* Nb5Pd4Si4 (I4/m): r2SCAN meta-GGA Nb 4d projected DOS at the Fermi level (states/eV per Nb atom) 1.06, Pd 4d projected DOS at the Fermi level (states/eV per Pd atom) 0.46, Si 3p projected DOS at the Fermi level (states/eV per Si atom) 0.26
* La4Ru2Cu (Cm): r2SCAN meta-GGA La 5d projected DOS at the Fermi level (states/eV per La atom) 0.69, La 4f projected DOS at the Fermi level (states/eV per La atom) 0.058, Ru 4d projected DOS at the Fermi level (states/eV per Ru atom) 0.30, Cu 3d projected DOS at the Fermi level (states/eV per Cu atom) 0.048
* CaPd4Ge2 (P42/mnm, no. 136): r2SCAN meta-GGA Ca 3d projected DOS at the Fermi level (states/eV per Ca atom) 0.38, Pd 4d projected DOS at the Fermi level (states/eV per Pd atom) 0.36, Ge 4s projected DOS at the Fermi level (states/eV per Ge atom) 0.079, Ge 4p projected DOS at the Fermi level (states/eV per Ge atom) 0.66
* MnAuTe4 (C2/m, no. 12): r2SCAN+rVV10 Mn 3d projected DOS at the Fermi level (states/eV per Mn atom) 0.27, Au 5d projected DOS at the Fermi level (states/eV per Au atom) 0.086, Te 5s projected DOS at the Fermi level (states/eV per Te atom) 0.014, Te 5p projected DOS at the Fermi level (states/eV per Te atom) 0.44